According to DFT (r2SCAN), Ag2 Se2 Si1 Te1 in Cmc2₁, No. 36 (remark: doubtful) has a hole mass (harmonic mean over directions) of 0.597 m_e.

According to PBEsol+U, Mn1 O6 Pb2 Te1 in Fm-3m, No. 225 (remark: not the ground state) has a net moment of 0.50 μB per atom.